Calculated properties

| Crystal | System | Method | Remark | Cu 2p3/2 core-level binding energy relative to E_F (calibrated against one experimental peak) [eV] | Cu 2p3/2 binding energy shift relative to the substrate peak [eV] |
|---|---|---|---|---|---|
| adsorbate-free Cu (100) facet | surface Cu atom (bonded to 8 Cu, and to Cl and W of the adsorbate; 0.1 Å above the adsorbate-free surface's top heavy atom; one of 2 alike) beside the adsorbed product of the step WCl5 → WCl4* + Cl*, surface coverage 0.99 nm⁻² | PBEsol ΔSCF on r2SCAN+rVV10 geometries | its lab check passed, but had no case like this; may be in another magnetic state; the product may have lower forms | 932.43 | -0.39 |